We ran MS-PBEl on MnCo2Ni8 (space group C2/m) and found that its calculated Eg is 0.0 eV.